InAl6PAs6 (space group Imm2, no. 44) by r2SCAN meta-GGA => electron effective mass 0.37 mₑ
MoCrO5S (space group Pm, no. 6) by r2SCAN+rVV10 => V/N 16.7 Å³ per atom
TiSi3O8 (space group Cmmm, no. 65) by DFT (PBEsol) => cell length a 6.026 angstrom, unit-cell parameter b 6.122 angstrom, lattice parameter c 5.519 angstrom, crystallographic density Dx 4.243 g/cm3, mean NN distance 1.794 angstrom
AsTaSe4, ultrathin sheet by HSE06 hybrid DFT => calculated VBM–CBM gap 0.00 eV